Computed values

* Sn₆S₅Se (C2/m, no. 12): r²SCAN formation enthalpy -0.41 eV atom⁻¹
* WTiS₃Te (P3m1, no. 156): HSE06+D3(BJ) formation enthalpy -0.97 eV atom⁻¹
* Ba₂GeTe₄ (P2₁/m, no. 11): HSE06 formation enthalpy -1.21 eV atom⁻¹
* Cd₂GeS₄ (I4̄2m, no. 121): vdW-DF-cx (remark: doubtful: it includes the strain energy of another functional's geometry) formation enthalpy -0.56 eV atom⁻¹
* KCu2BiCl6 (R-3): vdW-DF-cx formation enthalpy -1.08 eV atom⁻¹
* Cd₃HgS₂Se₂ (Pmm2, no. 25): PBEsol formation enthalpy -0.50 eV atom⁻¹
* AgHg₂GaS₄ (I4̄2m, no. 121): PET-OMAD-S (machine-learned potential) formation enthalpy -0.36 eV atom⁻¹
* Cu₂CdSiSe₂Te₂ (C2, no. 5): LDA formation enthalpy -0.23 eV atom⁻¹